DFT results

According to DD-PBE0 on HSE06 geometries, the Be–Be complex (Be_B–Be_B) in h-boron nitride (P6₃/mmc, No. 194) (at the measured lattice, charge 0, spin 1, about C1 symmetry, nucleus: B with 3 N at 1.44 to 1.46 Å, 3.97 Å from the atom with the most spin) has a ¹¹B Fermi contact term A_iso of -10.2 MHz, an A_dip(¹¹B) (A∥ = A_iso + 2A_dip) of 1.68 MHz, a nuclear quadrupole coupling constant of ¹¹B of 3.76 MHz and a net spin within the atom's Voronoi cell of -0.006 electrons. At the DFT-HSE06 level, the Si–Al complex (Si_Hf–Al_Si) in zircon-type hafnium silicate (charge 0, spin 1/2, about C1 symmetry, nucleus: Al with 4 O at 1.73 to 1.87 Å, part of the defect, 1.87 Å from the atom with the most spin) (remark: a lower, rearranged state exists; the isotropic part lacks core polarization) shows an a_iso(²⁷Al) of -12.5 MHz and a b(²⁷Al) = (A_∥ − A_iso)/2 of 0.82 MHz. At the ωB97M-V//ωB97X-D3(BJ) level, the gas-phase ion-pair formation e⁻ + Ru(CO)4(NCMe) → Ru(CO)3(NCMe)⁻ (rearranged) + CO⁺ + e⁻ (NCMe: acetonitrile) (remark: not checked against measurements) shows a thermodynamic threshold energy at 0 K of 14.35 eV. At the DFT-r2SCAN level, an O atom (bonded to 3 In and 1 Zn; 3.01 Å from the defect) at an O vacancy holding one H (charge -1; as H on metal; the missing O was bonded to 4 In; nearest metals In at 1.7 Å, In at 2.4 Å, In at 2.4 Å, In at 2.8 Å and Zn at 3.4 Å) in amorphous In-Zn oxide (In:Zn = 5:1) (remark: not checked against measurements; a learned potential made the glass; metals trap two of the electrons, and in HSE06 such forms are almost never as stable as charge +1; without the cell's charged background, about 0.2 eV higher per unit of positive charge; with the core hole its sign may differ) shows an initial-state O 1s binding energy relative to the average for oxygen in the defect-free film of 0.10 eV and an initial-state contribution to the O 1s binding energy shift, referenced to the same atom with no defect present of 0.14 eV.